Calculated properties

* thermal ALD of CuAl on Al/Cu-terminated η2-CuAl(001) (axes b < c < a) from [Cu(iPr-amd)]2, then AlCl3, then H2, doses: 10 Pa for 2 s then 100 Pa for 10 s then 100 Pa for 10 s, with 5 s purges, iPr-amd: N,N'-diisopropylacetamidinate: a mean-field microkinetic model on rev-vdW-DF2 (worse than guessing on published processes) (remark: this model missed its lab check; growth from the precursor alone may be false; the precursor already loosens a ligand as it lands; the model has no sink for the precursor's carbon, so any that stays limits growth; saturation is unsure, as dense layers rebuild the surface; no growth of CuAl, with solid C favoured; that may be false, as this functional puts deposition too far uphill) net GPC (Al, 200 °C) 0.00 atoms/nm², net GPC (Cu, 200 °C) 0.00 atoms/nm², net GPC (Al, 300 °C) 0.00 atoms/nm², net GPC (Cu, 300 °C) 0.014 atoms/nm², net GPC (Al, 400 °C) 0.00 atoms/nm², net GPC (Cu, 400 °C) 0.15 atoms/nm²
* thermal atomic layer deposition of Al3Ti from Ti(CH3)Cl3, followed by AlCl3 and then H2, on the Al-terminated Al3Ti(110) surface, doses: 10 Pa for 2 s then 100 Pa for 10 s then 100 Pa for 10 s, with 5 s purges: a mean-field microkinetic model on r2SCAN+rVV10//rev-vdW-DF2 (worse than guessing on published processes) (remark: this model missed its lab check; growth from the precursor alone may be false; the model has no sink for the precursor's carbon, so any that stays limits growth; saturation is unsure, as dense layers rebuild the surface; no growth of Al3Ti, with solid TiC favoured; that may be false, as this functional puts deposition too far uphill) net GPC (Al, 300 °C) 0.12 atoms/nm², net GPC (Ti, 300 °C) 0.12 atoms/nm²
* thermal atomic layer deposition of Ni2Al3 from sequential pulses of Ni(PF3)4, Al(N(CH3)2)3 and H2 on the Al-terminated Ni2Al3(10-11) surface, doses: 10 Pa for 2 s then 100 Pa for 10 s then 100 Pa for 10 s, with 5 s purges: a mean-field microkinetic model on RPBE//rev-vdW-DF2 (worse than guessing on published processes) (remark: this model missed its lab check; no growth of Ni2Al3, with solid C favoured; that may be false, as this functional puts deposition too far uphill) net GPC (Al, 200 °C) 0.00 atoms/nm², net GPC (Ni, 200 °C) 0.00 atoms/nm², net GPC (Al, 300 °C) 0.00 atoms/nm², net GPC (Ni, 300 °C) 0.00 atoms/nm², net GPC (Al, 400 °C) 0.18 atoms/nm², net GPC (Ni, 400 °C) 0.00 atoms/nm²
* thermal ALD of RuAl on Al-terminated RuAl(100) from Ru(dmbd)(CO)3, then Al(CH3CH(CH2)CH3)3, doses: 10 Pa for 2 s then 100 Pa for 10 s, with 5 s purges, dmbd: 2,3-dimethylbutadiene: a mean-field microkinetic model on rev-vdW-DF2 (worse than guessing on published processes) (remark: this model missed its lab check; growth from the precursor alone may be false; the model has no sink for the precursor's carbon, so any that stays limits growth; the cycles deposit an excess of the co-reactant's metal, with solid Al2O3 favoured; the co-reactant alone keeps depositing its own metal) net GPC (Al, 200 °C) 160 atoms/nm², net GPC (Al, 300 °C) 2400 atoms/nm²